Simulation summary

Calculations on C$_{16}$H$_{18}$FN in C2 with r²SCAN+rVV10 yield a mean Bader basin volume (C) of 9.6 Å³, a mean Bader basin volume (H) of 6.8 Å³, a mean Bader basin volume (N) of 16.6 Å³ and a mean Bader basin volume (F) of 15.4 Å³.
With DFT (r2SCAN), we obtain for Sr$_3$Au$_4$Zn$_7$ in C2/m a mean Bader basin volume (Sr) of 18.4 Å³, a mean Bader basin volume (Au) of 28.6 Å³ and a mean Bader basin volume (Zn) of 17.2 Å³.
With DFT (r2SCAN), we obtain for La$_2$CuGa$_3$ in Fmmm a mean Bader basin volume (La) of 23.8 Å³, a mean Bader basin volume (Cu) of 20.1 Å³ and a mean Bader basin volume (Ga) of 23.9 Å³.
Calculations on V$_2$Rh$_3$ in Immm with DFT (r2SCAN) yield a mean Bader basin volume (V) of 9.5 Å³ and a mean Bader basin volume (Rh) of 16.2 Å³.
With DFT (r2SCAN), we obtain for MgIrCuZn in Pmmm a mean Bader basin volume (Mg) of 5.0 Å³, a mean Bader basin volume (Ir) of 22.6 Å³, a mean Bader basin volume (Cu) of 14.3 Å³ and a mean Bader basin volume (Zn) of 13.1 Å³.
With r²SCAN+U+rVV10, we obtain for α-CrF$_4$ a mean Bader basin volume (Cr) of 6.5 Å³ and a mean Bader basin volume (F) of 13.2 Å³.
With DFT (r2SCAN), we obtain for CaYMg$_2$Au$_4$ in P4/mmm a mean Bader basin volume (Ca) of 12.6 Å³, a mean Bader basin volume (Y) of 14.4 Å³, a mean Bader basin volume (Mg) of 6.8 Å³ and a mean Bader basin volume (Au) of 31.1 Å³.
Calculations on C16H8S3 in Pmn21 with r²SCAN+rVV10 yield a mean Bader basin volume (C) of 10.7 Å³, a mean Bader basin volume (H) of 6.4 Å³ and a mean Bader basin volume (S) of 24.6 Å³.
With DFT (r2SCAN), we obtain for Ca$_4$Ni$_4$Si$_3$ in Cmcm a mean Bader basin volume (Ca) of 14.3 Å³, a mean Bader basin volume (Ni) of 18.4 Å³ and a mean Bader basin volume (Si) of 24.5 Å³.
Calculations on Mg3Bi in Pm-3m with DFT (r2SCAN) yield a mean Bader basin volume (Mg) of 13.8 Å³ and a mean Bader basin volume (Bi) of 54.4 Å³.
Calculations on Fe$_4$CuAl$_5$ in P4/mmm with DFT (r2SCAN) yield a mean Bader basin volume (Fe) of 18.1 Å³, a mean Bader basin volume (Cu) of 17.2 Å³ and a mean Bader basin volume (Al) of 6.9 Å³.
Calculations on Y$_4$RuPd$_2$ in R-3m with DFT (r2SCAN) yield a mean Bader basin volume (Y) of 17.2 Å³, a mean Bader basin volume (Ru) of 27.1 Å³ and a mean Bader basin volume (Pd) of 34.2 Å³.